We ran r²SCAN on Ag2ZnIn2S5 in Cm and found that its theoretical direct band gap is 0.606 eV.
We ran r2SCAN0 on CaPtO3 in Cmcm and found that its theoretical direct band gap is 4.139 eV.
We ran rev-vdW-DF2 on cubic Pb2CdSeO6 in Fm-3m, #225 and found that its theoretical direct band gap is 0.271 eV.
When cubic Na2CaGe in Fm-3m, #225 is calculated with HSEsol, the theoretical direct band gap is 0.330 eV, the harmonic average of the effective mass of holes over crystal directions is 0.065 m0, the elastic stiffness coefficient c11 is 26.63 GPa, the elastic stiffness coefficient c12 is 28.84 GPa and the elastic stiffness coefficient c44 is 35.59 GPa.
When rhombohedral RbNCO in R3m, #160 is calculated with GW (G₀W₀@r2SCAN), the theoretical direct band gap is 7.833 eV.
We ran HSE06 on LiLa2TaO6 in P21/c (at 6 GPa) and found that its theoretical direct band gap is 5.657 eV.
When rhombohedral Ga4AlInN6 in R3, #146 (+2% biaxial strain in the (11-20) plane) is calculated with r²SCAN, the theoretical direct band gap is 1.871 eV.
When S in P21/c (at 6 GPa) is calculated with HSE12s, the theoretical direct band gap is 2.851 eV.